First-principles data

compound, space group, functional, remark, result, experiment
Cu2 P2 U1, "P-3m1, trigonal", DFT (PBEsol), doubtful, density of states N(E) averaged over approximately EF ± 0.2 eV 0.861 states/eV per atom, -
Ir1 Mo2 O6, "P-3m1, trigonal", hybrid DFT (HSE06), not the ground state, density of states N(E) averaged over approximately EF ± 0.2 eV 0.109 states/eV per atom; spin polarization near the Fermi level 4.41 %; elastic stiffness constant C11 363.9 GPa; elastic stiffness constant C12 370.5 GPa; elastic stiffness constant C13 203.6 GPa; elastic stiffness constant C33 523.9 GPa, -
Heusler MnCo2Si, Fm-3m, WC, -, density of states N(E) averaged over approximately EF ± 0.2 eV 0.305 states/eV per atom; average electron speed at the Fermi level 5.076 10⁵ m/s; spin polarization near the Fermi level 98.78 %; largest single-site spin moment (m_max) 2.858 μ_B, "ordered moment = 3.6 μB (L21, for Mn)"
Sr2AuZn, P21/m, DFT (PBEsol), -, density of states N(E) averaged over approximately EF ± 0.2 eV 0.649 states/eV per atom, -